First-principles data

| compound | case | functional | remark | apparent activation energy relative to the gas-phase reactant [eV] |
|---|---|---|---|---|
| the reaction Ru(C6H6)(tmm)* → Ru(cyclo[CCHCHCHCHCH])(tmm)* + H* on Ru(0001) precovered with 10.1 O per nm² | 1.59 nm² cell, tmm: trimethylenemethane | RPBE//rev-vdW-DF2 | any barrier to entering the layer is left out | 1.66 |
| *CH3CH2I → *CH3CHI + *H on CH2CHCH2*-precovered Ir(111), 2.9 CH2CHCH2* nm⁻² | supercell area of 1.03 nm² | RPBE//rev-vdW-DF2 | the layer rearranges into a higher form than its reference, and a lower one may exist; any barrier to entering the layer is left out | 2.16 |